Computed values

Ti6VRh5 (Immm); r2SCAN meta-GGA; formation energy per atom -0.7 eV atom⁻¹
Co₅HfSc₂B₂ (P4/mbm); r2SCAN meta-GGA; formation energy per atom -0.5 eV atom⁻¹